Computed values

When the (11-20) surface plane of trigonal HfZr<sub>2</sub>TiN<sub>4</sub> (P3m1) (7.7 Å film) is calculated with rev-vdW-DF2, the work function is 3.88 eV.

We ran HSE06 hybrid DFT on the (010) surface plane of orthorhombic Ca<sub>6</sub>Pt<sub>5</sub>Ag (Cmmm) (14.6 Å film) and found that its work function is 2.88 eV.

We ran r2SCAN meta-GGA on the (110) surface plane of Heusler MgNi<sub>2</sub>Sb (4.3 Å film) and found that its work function is 3.71 eV.

When the (100) surface plane of tetragonal TaNi<sub>7</sub>As<sub>2</sub> (I4/mmm) (7.3 Å film) is calculated with SOGGA, the work function is 4.56 eV.